How well do first-principles methods describe PuI3 (Cmcm)?

Formation energy
- calculated, rVV10: -1.594 eV/atom
- calculated, r²SCAN+D3(BJ): -1.729 eV/atom
- calculated, r²SCAN+rVV10: -1.423 eV/atom
- expt.: -579.2 kJ/mol, or -1.5008 eV/atom (formation enthalpy, 298 K)
- expt.: -133 kcal/mol, or -1.44 eV/atom (formation enthalpy, 298 K)
- expt.: -130 kcal/mol, or -1.41 eV/atom (formation enthalpy, 298 K)
- expt.: -556 kJ/mol, or -1.441 eV/atom (formation enthalpy)

Density
- calculated, r²SCAN+rVV10: 6.93 g/cm³
- calculated, rVV10: 6.873 g/cm³
- expt.: 6.92 g/cm³ (orthorhombic, 293 K)